| crystal | space group | system | method | result | measured |
|---|---|---|---|---|---|
| Al3B5N8 | Pmm2 | at a pressure of 1 GPa | vdW-DF-cx | volume 10 Å³/atom | - |
| GaN (gallium mononitride) | - | under biaxial strain of +2% in the (0001) plane | RPBE+D3 | calculated band gap 1.4 eV | unstrained GaN (2H, P63mc): band gap 3.4 eV |